First-principles data

r²SCAN predicts that Ge3 Rh4 Ta1 Y2 (P-4m2) has an imaginary part of the interband dielectric function at 0.5 eV of 62, an imaginary part of the interband dielectric function at 0.75 eV of 27, an imaginary part of the interband dielectric function at 1 eV of 33, an imaginary part of the interband dielectric function at 1.25 eV of 24, an imaginary part of the interband dielectric function at 1.5 eV of 21 and an imaginary part of the interband dielectric function at 2 eV of 16.
r2SCAN+rVV10 predicts that C24H18CuN2O8 (P-1) has an electron density-of-states effective mass of 12 mₑ, a conduction band effective density of states Nc at 300 K of 1.1e+21 cm^-3, a ΔE to next CB (same spin) of 0.32 eV, a spin splitting between the conduction band edges of 0.29 eV, an effective mass (holes) of 17 mₑ and a density-of-states mass md* for holes of 6.7 mₑ.